Calculated properties

compound, space group, case, theory, N binding energy (one added atom) [eV], ΔV on adding one N atom [Å³], change in the cell's net magnetic moment due to a single nitrogen interstitial [μB]
Ir₃Si₂, "P-3m1, no. 164", N interstitial, DFT (LDA), -2.61, 7.6, 0.00